First-principles data

With r2SCAN+rVV10, we obtain for a tetragonal PbTiO$_{3}$(001) film (space group P4mm) between two short-circuited RuO$_{2}$-terminated SrRuO$_{3}$(001) electrodes (17 cation planes thick, ending in PbO, cubic perovskite SrRuO3 strained to fit the film, abrupt single-domain model, with La in place of all the outermost cations at its top interface, polarized away from the top interface, at the interface that the polarization points away from) (remark: not checked against measurements) a distance from the film's outermost cations to the electrode's first plane of 1.99 Å, a buckling of the electrode's first plane of 0.10 Å, a Bader charge of the nearer half of the electrode of -2.71 e/nm², a mean Bader charge of the film's outermost O of -1.23 e and a greatest height of the film's O beyond its outermost cations of 0.07 Å.